First-principles data

[DFT (PBEsol)] BaIn2Sb in P4mm: Debye characteristic temperature from elastic data = 183.7 K
[DFT (PBEsol)] Mg3Cd2ZnTe6 in P-4m2: Debye characteristic temperature from elastic data = 177.0 K
[r2SCAN meta-GGA] Al6TeO12 in R-3: Debye characteristic temperature from elastic data = 820.2 K
[MACE-MPA-0 (machine-learned potential)] CaAg2SiSe3S in P1: Debye characteristic temperature from elastic data = 164.7 K
[DFT (PBEsol)] RbIrS2 in R-3m: Debye characteristic temperature from elastic data = 305.1 K
[rVV10] Sn2NiF6 in P-3: Debye characteristic temperature from elastic data = 280.1 K
[r2SCAN meta-GGA] W2RuPt in P4/mmm: Debye characteristic temperature from elastic data = 417.7 K
[DFT (PBEsol)] CaLaIn4 in Imm2: Debye characteristic temperature from elastic data = 218.8 K
[DFT (PBEsol)] Cu2IrGa in P4/mmm: Debye characteristic temperature from elastic data = 362.7 K
[DFT (PBEsol)] RbAlBr6 in P1: Debye characteristic temperature from elastic data = 86.77 K
[PET-OMAD-S (machine-learned potential)] BaSrAlNbO6 in F-43m: Debye characteristic temperature from elastic data = 592.2 K
[MACE-MPA-0 (machine-learned potential)] Al3P2As in Cm: Debye characteristic temperature from elastic data = 459.2 K